crystal	system	functional	remark	result
one added water molecule (whole or as two hydroxyls) in amorphous In-Ga-Zn oxide (In:Ga:Zn = 1:1:2)	Fermi level at the conduction band minimum, against water vapour	DFT (r2SCAN)	a learned potential made the glass; not checked against measurements, and a related check on crystals missed; without dispersion	standard deviation over sites beside voids of the formation energy (charge 0, as two hydroxyls) 0.31 eV; standard deviation over sites beside voids of the formation energy (charge 0, as a whole molecule) 0.31 eV
interstitial H₂ in a-InGaZnO₄	n-type limit with EF at the CBM, vs. H₂ gas	DFT (r2SCAN)	a learned potential made the glass; not checked against measurements	standard deviation over sites beside voids of the formation energy (charge 0, where H2 stays whole) 0.08 eV
one added water molecule (whole or as two hydroxyls) in amorphous In-Zn oxide (In:Zn = 1:2)	Fermi level at the conduction band minimum, against water vapour	DD-PBE0	a learned potential made the glass; not checked against measurements, and a related check on crystals missed; without dispersion	standard deviation over sites beside voids of the formation energy (charge 0, as two hydroxyls) 0.35 eV; standard deviation over sites beside voids of the formation energy (charge 0, as a whole molecule) 0.27 eV
an interstitial N2 molecule in amorphous In-Ga oxide (In:Ga = 1:2)	Fermi level at the conduction band minimum, against N2 gas	DFT (r2SCAN)	a learned potential made the glass; not checked against measurements; without dispersion	standard deviation over sites beside voids of the formation energy (charge 0) 0.37 eV